Computed values

MgMnO3 (Pnma, no. 62), 600 K | r2SCAN+U | third-order force as a percentage of the second-order force for classical thermal displacements: 19 | percentage contribution of four-phonon processes to the scattering of heat-carrying phonons: 21 | wave-like tunneling share of κL in percent: 29
MnTi4(PO4)6 (R-3), at 300 K | r2SCAN+U | third-order force as a percentage of the second-order force for classical thermal displacements: 13 | percentage contribution of four-phonon processes to the scattering of heat-carrying phonons: 26 | wave-like tunneling share of κL in percent: 40
Lu2Se3 (Fddd), at 600 K | r2SCAN+rVV10 | third-order force as a percentage of the second-order force for classical thermal displacements: 25 | percentage contribution of four-phonon processes to the scattering of heat-carrying phonons: 8 | wave-like tunneling share of κL in percent: 12
AgAu2O4 (I41/a), at 300 K | r2SCAN meta-GGA | third-order force as a percentage of the second-order force for classical thermal displacements: 14 | percentage contribution of four-phonon processes to the scattering of heat-carrying phonons: 6 | wave-like tunneling share of κL in percent: 2
InTaO4 (C2/m, no. 12), 300 K | r2SCAN meta-GGA | third-order force as a percentage of the second-order force for classical thermal displacements: 14 | percentage contribution of four-phonon processes to the scattering of heat-carrying phonons: 7 | wave-like tunneling share of κL in percent: 5
ZnMnCr4Te8 (F-43m, no. 216), 600 K | r2SCAN+rVV10 | third-order force as a percentage of the second-order force for classical thermal displacements: 26 | percentage contribution of four-phonon processes to the scattering of heat-carrying phonons: 12 | wave-like tunneling share of κL in percent: 4
TaNiS5 (Cmcm, no. 63), 300 K | r2SCAN+rVV10 | third-order force as a percentage of the second-order force for classical thermal displacements: 18 | percentage contribution of four-phonon processes to the scattering of heat-carrying phonons: 6 | wave-like tunneling share of κL in percent: 2
half-Heusler ZrIrSb, 600 K | r2SCAN meta-GGA | third-order force as a percentage of the second-order force for classical thermal displacements: 17 | percentage contribution of four-phonon processes to the scattering of heat-carrying phonons: 10 | wave-like tunneling share of κL in percent: 1